Cu$_{2}$GeF$_{6}$ (P4$_{2}$/mnm) by r²SCAN -> volume 12.4 Å³/atom
CsK2CrCl8 (P2/m) by r2SCAN+U+rVV10 -> volume 26.1 Å³/atom
Ag$_{2}$AuSiS$_{4}$ (I$\bar{4}$2m) by r²SCAN -> volume 21.5 Å³/atom
SrLa$_{2}$As$_{3}$ (P$\bar{3}$m1) by r2SCAN+rVV10 -> volume 30.1 Å³/atom